PW91 gives Y₂HfZrO₇ (No. 74) (remark: doubtful: it includes the strain energy of another functional's geometry) an energy of mixing from Y2Hf2O7 and Y2Zr2O7 in the Fd-3m structure of 0.226 meV/atom.